First-principles data

compound, space group, case, theory, result
TaZr5C4Si2, P-3m1, on the lattice of TaTi5C4Si2, LDA, mean nearest-neighbour distance 2.215 Å; first-shell ⟨d⟩ at the Zr site 2.157 Å
LiNiI4, -, sheet, LDA, mean nearest-neighbour distance 2.628 Å; vertical height h between the lowest and highest atoms 3.145 Å; cell parameter a 3.801 Å; lattice constant b 6.666 Å; average Ni-site bond length (6 nearest neighbors) 2.618 Å